Computed values

the reaction CHCHCHCCH* → CHCCH* + C2H2* on Co/Si-terminated CoSi2(110) was studied in rev-vdW-DF2 (remark: this method missed its lab check), where its forward activation barrier from the adsorbed reactant equals 1.71 eV.